Simulation summary

Task: estimate the r2SCAN+rVV10 result for polar orthorhombic (Pca21) HfO2 with Y on 6.25% of the cation sites and compensating vacancies on 1.56% of the O sites (stress-free, one quasi-random Hf30Y2O63 cell, uniform polarization reversal with oxygen crossing the cation planes, through Pbcm).
Answer: volume per cation site (TS) 32.76 Å3 and theoretical band gap (at the transition state) 3.8 eV

Q: What does a collision-limit estimate on PBE0-D3(BJ) give for the gas-phase reaction Si(NMe2)(OH)3 → Si(NMe2)(OH)2 + OH (remark: not checked against measurements)?
A: The upper-bound log10 k(p→∞) at 200 °C, with k in s⁻¹ is -41.3, the upper-bound log10 k(p→∞) at 300 °C, with k in s⁻¹ is -30.9 and the upper-bound log10 k(p→∞) at 400 °C, with k in s⁻¹ is -23.6.

Task: estimate the PBE0-D3(BJ)//ωB97X-D3(BJ) result for gaseous TaCl3(OEt)⁻ (singlet, anion of: trichloro(ethoxo)tantalum).
Answer: singlet-to-triplet electronic energy change 0.10 eV

Task: estimate the binary-encounter-Bethe (BEB) theory on Hartree-Fock orbitals with an ωB97M-V threshold result for gaseous AuBr2 (name: gold dibromide) (remark: not checked against measurements; Hartree-Fock's electronic state may differ from DFT's).
Answer: total electron-impact ionization cross section at 10 eV 0.0143 Å², total electron-impact ionization cross section at 12 eV 0.326 Å², total electron-impact ionization cross section at 15 eV 2.03 Å², total electron-impact ionization cross section at 20 eV 5.03 Å², total electron-impact ionization cross section at 30 eV 8.90 Å² and total electron-impact ionization cross section at 50 eV 11.8 Å²